DFT results

When the (110) surface of TiMnIrGe [F-43m] (10.5 Å film) is calculated with DFT-PBEsol, the surface energy σ is 2.17 J/m2.
When a neutral As-on-Sb antisite (AsSb) (next to 4 Ga) in InGa2AsSb2 [P3m1] (24-atom simulation cell) is calculated with DFT-PBEsol, the electronic density of states near the Fermi level (within about 0.4 eV) is 0.100 states/eV per atom.
When the (101) surface of Ti5Ru4Cu [P4/m] (11.1 Å film) is calculated with DFT-PBEsol, the electronic density of states near the Fermi level (within about 0.2 eV) is 0.814 states/eV per atom.
We ran DFT-r2SCAN on a Pt substitutional on Pd (PtPd) in CaPdRuGe2 [I-4m2] (on 1 of 5 sublattice sites) and found that its electronic density of states near the Fermi level (within about 0.4 eV) is 0.363 states/eV per atom.
When Ti3FeCoZn [I4/mmm] is calculated with DFT-PBEsol (remark: doubtful: the cell and its end members may not have kept one structure), the mixing energy relative to Ti3Fe2Zn and Ti3Co2Zn in the P4/mmm structure is 2.033 meV/atom.
We ran DFT-HSE06 on the (11-20) facet of Cd5S2Se3 [R3m] (t_film = 4.2 Å) and found that its conduction band minimum below the vacuum level is 3.52 eV.
When Nb3Mo2 [I4/mmm] is calculated with HSE12, the electronic density of states near the Fermi level (within about 0.4 eV) is 0.673 states/eV per atom.
When an Al substitutional on Zn (AlZn) (4-fold site) in Zn3Ga2Si3N8 [Cmm2] (on 1 of 6 sublattice sites) is calculated with DFT-r2SCAN (remark: doubtful), the total spin magnetic moment of the cell is 0.408 μ_B and the maximum site-projected spin moment is 0.020 μ_B.
We ran BEEF-vdW on a neutral Ca vacancy (4-fold site) in BaCa2Au2 [Cmc21] (30-atom cell) and found that its electronic density of states near the Fermi level (within about 0.4 eV) is 0.742 states/eV per atom.
We ran rVV10 on CaI2 (calcium diiodide) [R-3m] and found that its V/N is 40.3 Å³ per atom.
We ran DFT-HSE06 on the (110) surface of Y3Ag2In [P4/mmm] (10.2 Å film) (remark: doubtful: it includes the strain energy of another functional's geometry) and found that its surface energy σ is 1.04 J/m2.
We ran WC on a Cl substitutional on O (ClO) (site 3 of 3) in KBa3Nb4O12 [P4/mmm] (on 1 of 24 sublattice sites) (remark: doubtful: it includes the strain energy of another functional's geometry) and found that its energy of substitution is 4.32 eV.